Calculated properties

- a-SiO2 with 2.1 OSi(CH3)3 and 2.1 OH per nm², recoil ejection of OH from the surface, 1.45 nm² cell, 0 K, one simulation of a 8.33 eV kick along the outward normal to the whole OH unit, which is anchored by 1 O-Si bond and whose O sits 4.09 Å below the top atom: r2SCAN molecular dynamics (remark: may be off, as the trajectory didn't conserve energy well; a learned potential made the glass) magnetic moment summed over the atomic spheres of the OH at 5.64 fs 0.00 μB, magnetic moment summed over the atomic spheres of the OH at 11.57 fs 0.00 μB, magnetic moment summed over the atomic spheres of the OH at 19 fs 0.00 μB, magnetic moment summed over the atomic spheres of the OH at 27.68 fs 0.00 μB, magnetic moment summed over the atomic spheres of the OH at 42.63 fs 0.47 μB, magnetic moment summed over the atomic spheres of the OH at 68.13 fs 0.48 μB